At the MACE-MPA-0 (machine-learned potential) level, C15 CaPd2 (Fd-3m) (at 12 GPa) (remark: without LO-TO splitting) shows a highest zone-center phonon frequency of 286 cm-1.